Compound & Symmetry & Case & Functional & Result \\
\hline
BiAlIrO$_{6}$ & P$\bar{3}$1c & (10$\bar{1}$0) surface plane, terminated by half a plane of Bi$_{2}$O$_{4}$, with AlIr beneath & r²SCAN & magnetic moment within the atomic spheres of the uppermost Ir atoms 0.24 μ_B \\
K2SrCu(NO2)6 & Fmmm & (100) surface, ending in half a plane of K2O4 over N & r²SCAN & magnetic moment within the atomic spheres of the uppermost Cu atoms 0.53 μ_B \\
iron digermanide & C2/m & (001) surface plane, Ge-terminated, with Fe beneath & r²SCAN & magnetic moment within the atomic spheres of the uppermost Fe atoms 2.10 μ_B \\
MnPd$_{5}$S & P4/mmm & (101) surface plane, terminated by half a plane of Pd, with Pd and Pd beneath & r²SCAN & magnetic moment within the atomic spheres of the uppermost Mn atoms 4.27 μ_B \\
MnGaSn & I4/mmm & (001) surface plane, Sn-terminated, with Ga beneath & r²SCAN & magnetic moment within the atomic spheres of the uppermost Mn atoms 3.72 μ_B \\
CrPSe$_{3}$ & P2$_{1}$/m & (001) surface plane, PSe-terminated, with 2 Se beneath & r²SCAN+rVV10 & magnetic moment within the atomic spheres of the uppermost Cr atoms 2.86 μ_B \\
NiIr$_{3}$O$_{6}$ & P2/m & (11$\bar{1}$) surface plane, O-terminated, with 2 O beneath & r²SCAN & magnetic moment within the atomic spheres of the uppermost Ni atoms 1.53 μ_B \\
V$_{2}$Se$_{9}$ & C2/c & (010) surface plane, terminated by 3 Se, with 2 Se beneath & r²SCAN+rVV10 & magnetic moment within the atomic spheres of the uppermost V atoms 1.04 μ_B \\
EuCu & Pnma & (101) surface, ending in Eu over Eu and Cu & r²SCAN & magnetic moment within the atomic spheres of the uppermost Eu atoms 6.94 μ_B \\
BaCrF$_{5}$ & P2$_{1}$2$_{1}$2$_{1}$ & (110) surface plane, terminated by half a plane of F, with half a plane of F and F beneath & r²SCAN+U & magnetic moment within the atomic spheres of the uppermost Cr atoms 2.33 μ_B \\
Sr2Ag2NiO2Se2 & I4/mmm & (001) surface, ending in half a plane of Ag over Se & r²SCAN & magnetic moment within the atomic spheres of the uppermost Ni atoms 1.50 μ_B \\
VPS$_{4}$ & C2/m & (001) surface plane, terminated by 2 S, with S beneath & r²SCAN+rVV10 & magnetic moment within the atomic spheres of the uppermost V atoms 1.64 μ_B \\
MnCu$_{3}$ & I4/mmm & (101) surface plane, terminated by half a plane of Cu, with Cu and Mn beneath & r²SCAN & magnetic moment within the atomic spheres of the uppermost Mn atoms 3.96 μ_B \\
Ga$_{2}$V$_{3}$O$_{8}$ & Cmce & (010) surface plane, O-terminated, with V beneath & r²SCAN & magnetic moment within the atomic spheres of the uppermost V atoms 0.69 μ_B \\
CaCu$_{2}$O$_{3}$ & Pmmn & (110) surface plane, terminated by half a plane of O, with Cu, O and Ca beneath & r²SCAN & magnetic moment within the atomic spheres of the uppermost Cu atoms 0.35 μ_B \\
Sr$_{2}$IrO$_{5}$ & Pnma & (100) surface plane, terminated by SrO$_{2}$ (out of SrIrO$_{2}$), with O, Ir (out of SrIrO$_{2}$) and O beneath & r²SCAN & magnetic moment within the atomic spheres of the uppermost Ir atoms 0.95 μ_B \\
Cu2Sb-type manganese aluminum germanide & - & (101) surface plane, Al-terminated, with Mn beneath & r²SCAN & magnetic moment within the atomic spheres of the uppermost Mn atoms 3.38 μ_B \\
TiVO$_{4}$ & C2/m & (010) surface plane, TiVO$_{4}$-terminated, with TiVO$_{4}$ beneath & r²SCAN+U & magnetic moment within the atomic spheres of the uppermost V atoms 0.75 μ_B \\
CuNi$_{9}$O$_{10}$ & P$\bar{1}$ & (2$\bar{2}$1) surface plane, CuNi$_{9}$O$_{10}$-terminated, with CuNi$_{9}$O$_{10}$ beneath & r²SCAN+U & magnetic moment within the atomic spheres of the uppermost Ni atoms 1.64 μ_B; magnetic moment within the atomic spheres of the uppermost Cu atoms 0.62 μ_B \\
CrTiWO$_{6}$ & P4$_{2}$nm & (100) surface plane, terminated by 3 O, with CrTiW beneath & r²SCAN+U & magnetic moment within the atomic spheres of the uppermost Cr atoms 2.40 μ_B; magnetic moment within the atomic spheres of the uppermost W atoms 0.35 μ_B \\
6H-A phase of Ba$_{3}$NiSb$_{2}$O$_{9}$ & - & (10$\bar{1}$0) surface plane, terminated by half a plane of Ba$_{2}$Ni$_{2}$, with O beneath & r²SCAN+U & magnetic moment within the atomic spheres of the uppermost Ni atoms 1.52 μ_B \\
Ba2CoGe2O7 & P-421m & (101) surface, ending in O (out of GeO) over Ba, 2 O, Ge (out of GeO) and CoO & r²SCAN+U & magnetic moment within the atomic spheres of the uppermost Co atoms 2.41 μ_B \\
ZrCoSn & P$\bar{6}$2m & (10$\bar{1}$0) surface plane, terminated by half a plane of ZrCoSn, with Sn beneath & r²SCAN & magnetic moment within the atomic spheres of the uppermost Co atoms 0.17 μ_B \\
CoNb2O6 & Pbcn & (110) surface, ending in O over O and CoNb & r²SCAN+U & magnetic moment within the atomic spheres of the uppermost Co atoms 2.52 μ_B \\